Calculated properties

ScPt₃(100)/PbTi₃O₇(001) stack, fit 2
functional: r²SCAN+rVV10
shortest film–substrate distance: 1.98 Å
interface dipole barrier: 0.956 eV